{"compound": "low-cristobalite SiO2(101) with 4.9 single silanol groups per square nanometre", "system": "reaction O-Mn(iPr-amd)* + H2O + H2O → O-Mn(OH)* + HiPr-amd + H2O (co-reactant's ligand exchange; following O-H* + Mn(iPr-amd)2 → O-Mn(iPr-amd)* + HiPr-amd; the grafted Mn is bonded to one O and one OH of the surface; iPr-amd = N,N'-diisopropylacetamidinato), 1.63 nm² surface cell", "method": "ωB97M-V//r2SCAN+rVV10", "remark": "r2SCAN+rVV10 missed its lab check on barriers; a barrierless path may exist; a lower path may exist", "activation energy from the adsorbed state [eV]": 0.75, "transition-state energy relative to the separated reactants [eV]": -0.62, "reverse barrier from the adsorbed products [eV]": 0.77, "effective energy barrier including the desorption step (largest climb from any state to any later state) [eV]": 2.15}
{"compound": "fivefold site of ScF3(100)", "system": "ligand transfer F* + SiHCl(CH3)2 → Cl* + SiHF(CH3)2, which hands Cl to a top Sc atom (originally bonded to 5 F), 1.62 nm² surface cell", "method": "HSE06-D3(BJ)//r2SCAN+rVV10", "remark": "r2SCAN+rVV10 missed its lab check on barriers; a lower path may exist", "activation energy from the adsorbed state [eV]": 0.72, "transition-state energy relative to the separated reactants [eV]": -0.30, "reverse barrier from the adsorbed products [eV]": 0.73}
{"compound": "Ge(100) 2×1 with both atoms of every dimer bearing one Br", "system": "etch step (*Ge)GeBr3 + F(g) → *Ge• + GeBr3F(g) (F• breaking the last Ge-Ge back bond; once the site has reacted with 2 Br2), 1.28 nm² surface cell", "method": "HSE06-D3(BJ)//r2SCAN+rVV10", "remark": "this method missed its lab check on barriers; includes the strain of a crowded layer; semilocal DFT tends to lower or remove radicals' barriers", "activation energy from the adsorbed state [eV]": 0.12, "transition-state energy relative to the separated reactants [eV]": -0.60}
{"compound": "hydroxylated monoclinic HfO2(-111), with 2.3 terminal OH and 2.3 bridging OH per nm²", "system": "reaction O-H* + Cu(dmap)2 → O-Cu(dmap)* + Hdmap (first ligand exchange; dmap = 1-dimethylamino-2-propoxo), 1.31 nm² cell", "method": "HSE06-D3(BJ)//r2SCAN+rVV10", "remark": "r2SCAN+rVV10 missed its lab check on barriers", "activation energy from the adsorbed state [eV]": 0.21, "transition-state energy relative to the separated reactants [eV]": -2.12, "reverse barrier from the adsorbed products [eV]": 0.67}
{"compound": "bare rutile SnO2(110)", "system": "etch step *OH + *OH → *O + H2O(g) (H2O forming from OH and a neighbouring OH; once the site has reacted with 2 HF), 1.29 nm² cell", "method": "HSE06-D3(BJ)//r2SCAN+rVV10", "remark": "not checked against measurements; sensitive to the slab's thickness; the initial surface may have a lower form", "E_act [eV]": 2.33, "reverse barrier from the adsorbed products [eV]": 0.80}
{"compound": "LaF3(0001) surface", "system": "ligand transfer F* + MoO2Cl2 → Cl* + MoO2FCl, which hands Cl to a top La atom (originally bonded to 9 F), 1.33 nm² surface cell", "method": "rev-vdW-DF2//r2SCAN+rVV10", "remark": "r2SCAN+rVV10 missed its lab check on barriers; a higher saddle may lie on the way; a lower path may exist", "activation energy from the adsorbed state [eV]": 0.25, "transition-state energy relative to the separated reactants [eV]": -0.82}
{"compound": "β-Si3N4(0001) functionalized with 6.0 NH2 and 6.0 NH per square nanometer", "system": "reaction N-H* + N-InMe2* → (N)2InMe* + CH4 (later ligand exchange; following N-H* + InMe3 → N-InMe2* + CH4; the grafted In is bonded to one N and two NH2 of the surface), 1.50 nm² supercell", "method": "RPBE//r2SCAN+rVV10", "remark": "r2SCAN+rVV10 missed its lab check on barriers", "reaction barrier [eV]": 1.23, "reverse barrier from the adsorbed products [eV]": 2.07}
{"compound": "Hf2Si2O5N2 glass", "system": "reaction Si-N + HBr → Si-Br + H-N of one molecule with one Si-N bond, single bond of length 1.78 Å chosen for a low saddle-point energy, nearest neighbours 2 O and 2 N for the attacked Si, 1 Si and 3 Hf for the leaving N, angles to the bond at the latter 98°, 112° and 136°", "method": "PBE0-D3(BJ) on r2SCAN+rVV10 geometries", "remark": "barely checked against measurements; a learned potential made the glass; other bonds change too; probably about 0.2 eV too low, to judge by coupled cluster on molecules; the search is unsure in glasses with a metal; the highest of 2 saddles; includes the molecule's move from another atom, where it may react more easily; a higher saddle may lie on the way", "E_act with respect to the molecule's most favorable state next to the bond [eV]": 1.51}
{"compound": "clean InAs(110) surface", "system": "etch step CHF3(g) → CHF2 (on 1 As) + F (on 1 In) (CHF3 breaking its C-F bond), 1.57 nm² surface cell", "method": "HSE06-D3(BJ)//r2SCAN+rVV10", "remark": "not checked against measurements", "activation energy from the adsorbed state [eV]": 1.53, "transition-state energy relative to the separated reactants [eV]": 1.24, "energy barrier for the reverse reaction [eV]": 1.59, "overall energy barrier (largest rise from any state to a later one) [eV]": 1.53}
{"compound": "otherwise clean GaP(001) 2×4 surface with mixed dimers", "system": "reaction AsH3(g) + Cl* → AsH2* + HCl(g) (exchange with a surface group; the molecule's H atom bonds to the surface group's Cl atom, and the rest of the molecule stays on the surface) at a surface Ga atom, with H bound to one P next to the site, in a cell of 2.36 nm²", "method": "HSE06-D3(BJ)//r2SCAN+rVV10", "remark": "not checked against measurements; the barrier may be largely the molecule's release from another site", "activation energy from the adsorbed state [eV]": 1.27, "transition-state energy relative to the separated reactants [eV]": 0.26, "reverse barrier (from the adsorbed state) [eV]": 1.36, "overall Ea (max. rise from any state to a later state, incl. desorption) [eV]": 1.57}
{"compound": "Si(100)-(2×1), with one NH2 and one H on each dimer, and every NH2 on the same side of the row", "system": "etch step (*Si)2(*SiH)Si(NH2) + HF(g) + H2O(g) → (*Si)2SiF(NH2) + *SiH2 + H2O(g) (HF breaking the Si-Si dimer bond, with H2O as the proton's relay), 1.18 nm² cell", "method": "HSE06-D3(BJ)//r2SCAN+rVV10 with a ωB97M-V cluster correction", "remark": "r2SCAN+rVV10 missed its lab check on barriers", "activation energy from the adsorbed state [eV]": 2.22}
{"compound": "clean MgO(100) surface", "system": "etch step SOCl2(g) → Cl (on 1 Mg) + SOCl (on 2 Mg and 1 O), with the surface's Mg-O parted (SOCl2 breaking its S-Cl bond), 1.41 nm² surface cell", "method": "RPBE//r2SCAN+rVV10", "remark": "not checked against measurements; a lower path may exist", "activation energy from the adsorbed state [eV]": 0.72, "transition-state energy relative to the separated reactants [eV]": 0.86, "energy barrier for the reverse reaction [eV]": 1.18, "overall energy barrier (largest rise from any state to a later one) [eV]": 0.86}
{"compound": "Ta-terminated θ-TaN(0001) slab, bare", "system": "etch step O2(g) → 2 O (each on 3 Ta) (O2 breaking its O-O bond), 0.89 nm² surface cell", "method": "r2SCAN+rVV10", "remark": "not checked against measurements; no saddle was found; the surface is metastable, as it has a lower form", "activation energy from the initial state [eV]": 0.00}
{"compound": "glassy HfF4", "system": "ligand transfer F* + HI → I* + HF, which hands I to a top Hf atom (originally bonded to 6 F), 1.39 nm² surface cell", "method": "HSE06-D3(BJ)//r2SCAN+rVV10", "remark": "r2SCAN+rVV10 missed its lab check on barriers; one site of one small amorphous model", "activation energy from the adsorbed state [eV]": 0.60, "transition-state energy relative to the separated reactants [eV]": 0.12, "reverse barrier from the adsorbed products [eV]": 0.32, "overall activation barrier including product desorption (maximum energy increase from any state to a subsequent one) [eV]": 0.63}
{"compound": "ZnF2(110) surface", "system": "ligand transfer F* + BBr3 → Br* + BFBr2, which hands Br to a top Zn atom (originally bonded to 5 F), 1.65 nm² surface cell", "method": "rev-vdW-DF2//r2SCAN+rVV10", "remark": "r2SCAN+rVV10 missed its lab check on barriers; a higher saddle may lie on the way; a lower path may exist", "activation energy from the adsorbed state [eV]": 0.34, "transition-state energy relative to the separated reactants [eV]": -0.95, "reverse barrier from the adsorbed products [eV]": 0.13}
{"compound": "2×1-reconstructed Si(001) with rebonded SB steps, otherwise H-terminated", "system": "reaction Br* + H* → HBr(g) (recombinative desorption) at two neighbouring rebonded atoms at a step's foot (Si-Br and Ge-H), 4.73 nm² surface cell", "method": "rev-vdW-DF2//r2SCAN+rVV10", "remark": "r2SCAN+rVV10 missed its lab check on barriers; a lower path may exist; no saddle was found", "ΔE‡ [eV]": 2.79}